{"formula": "intermetallic VMoCrMn", "sg": "F4̄3m", "xc": "r2SCAN meta-GGA", "site moments (V) [μB]": -1.53, "site moments (Mo) [μB]": -0.71, "site moments (Cr) [μB]": 1.28, "site moments (Mn) [μB]": 1.80}
{"formula": "NbFe4Cu", "sg": "F-43m", "xc": "r2SCAN meta-GGA", "site moments (Nb) [μB]": -1.02, "site moments (Fe) [μB]": 2.35}
{"formula": "intermetallic CaY₂", "sg": "Cmcm", "xc": "r2SCAN meta-GGA", "site moments (Ca) [μB]": 0.09}
{"formula": "mercury vanadium telluride HgV₄Te₈", "sg": "F4̄3m", "xc": "r2SCAN+rVV10", "site moments (V) [μB]": 1.79}
{"formula": "AlNpF6", "sg": "Fm-3m", "xc": "r2SCAN+U", "site moments (Np) [μB]": 3.46}
{"formula": "iron nickel phosphide FeNi₁₄P", "sg": "P4/mmm", "xc": "r2SCAN meta-GGA", "site moments (Fe) [μB]": 3.11, "site moments (P) [μB]": 0.05}
{"formula": "CrV2O6", "sg": "P42/mnm", "xc": "r2SCAN+U", "site moments (Cr) [μB]": 2.30, "site moments (V) [μB]": 0.64}
{"formula": "AmN", "sg": "Fm-3m", "xc": "r2SCAN meta-GGA", "site moments (Am) [μB]": 5.60, "site moments (N) [μB]": -0.37}